Calculated properties

When C5Nb2Ta3 (Immm) is calculated with r2SCAN-L, the density of states within about 0.2 eV of the Fermi level is 0.337 states/eV per atom.
We ran rVV10 on Pb2H2Cl4 (P21/c) (remark: without LO-TO splitting) and found that its highest zone-center phonon is 2151 cm-1.
When CdPbSeTe (P4/nmm) is calculated with PBEsol+D3(BJ), the refractive index at 193 nm is 1.250 and the extinction coefficient at 193 nm is 1.668.
When FeMnNi4Pd2 (P4/mmm) is calculated with PBEsol, the lattice constant a is 3.641 Å, the lattice constant c is 7.206 Å, the density is 9.706 g/cm³, the mean distance to the nearest neighbour is 2.549 Å, the shortest distance from Ni to its first shell of neighbours is 2.541 Å and the longest distance from Ni to its first shell of neighbours is 2.582 Å.
We ran PBEsol on AgF5Mg2 (Cmcm) (+2% (001) biaxial strain, out-of-plane dimension fixed) and found that its theoretical band gap is 2.1 eV.
We ran revPBE0 on PtSSe (P63mc) (with the lattice vectors of HfSSe) and found that its theoretical band gap is 2.2 eV.
When YCoGeSi (Cmcm) is calculated with PET-OMat-S (machine-learned potential), the shear modulus (Hill average) is 41.53 GPa, the Young's modulus (Hill average) is 110.5 GPa, the Poisson's ratio (Hill average) is 0.331, the longitudinal speed of sound in a polycrystal is 5.199 km/s, the transverse speed of sound in a polycrystal is 2.614 km/s and the elastic Debye temperature is 339.6 K.
We ran MACE-MPA-0 (machine-learned potential) on Co8Hf3Sc (R3m) and found that its elastic constant C44 is 49.58 GPa, its Poisson's ratio (Hill average) is 0.359, its longitudinal speed of sound in a polycrystal is 4.750 km/s, its transverse speed of sound in a polycrystal is 2.228 km/s and its elastic Debye temperature is 312.8 K.
We ran MACE-MPA-0 (machine-learned potential) on Al2DyIr (Cmcm) (remark: not the ground state) and found that its formation energy is -0.9 eV/atom.
When C6H8Cl2N2Pd (P2/c) is calculated with BEEF-vdW, the hole mass (harmonic mean over directions) is 1.196 m_e.
We ran HSE06 on Cu3Au-type Cu3Pd ([110] axis strained uniaxially by -1.5%) and found that its theoretical band gap is 0.0 eV. Experimentally, unstrained Cu3Pd (Fm-3m) has a band gap of 0 eV (a metal, no gap).
We ran AM05+U on half-Heusler NiSbSc (F-43m) and found that its volume is 18 Å³/atom.